Ag₃Au [I4/mmm, #139] by DFT-r2SCAN (remark: doubtful) -> density of electronic states g(E) within roughly 0.4 eV on either side of the Fermi level 0.255 states/eV per atom
V₂MnBaK₂O₈ [P3̄m1, #164], neutral vanadium vacancy (Vac(V)), 28-atom host supercell, chemical potentials taken from the elemental phases by mBEEF (remark: doubtful: it includes the strain energy of another functional's geometry) -> E_form 9.54 eV
Mo₂ULi₂O₁₀ [P1̄, #2], F dopant on an O site (FO) (site 4 of 5), 10% F substitution by DFT-PBEsol -> calculated maximum gap around the Fermi energy 2.412 eV, calculated E_LUMO − E_HOMO 0.000 eV
Tl₂SrO₂ [R3̄m, #166] by r2SCAN+D3(BJ) -> calculated maximum gap around the Fermi energy 2.016 eV, calculated E_LUMO − E_HOMO 2.016 eV
CaZn2Bi2 [P-3m1] by DFT (LDA) (remark: doubtful: it includes the strain energy of another functional's geometry) -> formation energy per atom -0.27 eV per atom
CuSbS2 [C2/c], (110) surface, 9.8 Å film by DFT-r2SCAN -> calculated band gap Eg 0.41 eV; vs measured: bulk CuSbS2 (phase not stated): band gap = 1.55 eV (300 K, indirect, optical absorption)
VAgF₆ (100) surface [C2/m, #12], 11.8 Å thin film by MS1 -> EA 6.37 eV
ordered Cd₀.₆Zn₀.₄Te [Cm, #8] by DFT-HSE06 -> smallest interatomic separation 2.660 Å
Sc₈Se₃S₄ [C2/m, #12], neutral Se interstitial (Seᵢ), 30-atom host supercell, chemical potentials taken from the elemental phases by r2SCAN+SOC (remark: doubtful: it includes the strain energy of another functional's geometry) -> E_form -3.80 eV
CoFCl [P2₁/m, #11], two-dimensional crystal, 1 monolayer by DFT-r2SCAN -> effective mass of electrons 7.06 m_e
W₂NbS₄Te₂ [Cm, #8], two-dimensional crystal, 1 monolayer by r2SCAN+rVV10 -> cleaving energy 0.40 J/m2
Ni₃ZrGe₂Si₂ [Pm, #6] by r2SCAN+SOC -> density of electronic states g(E) within roughly 0.4 eV on either side of the Fermi level 0.383 states/eV per atom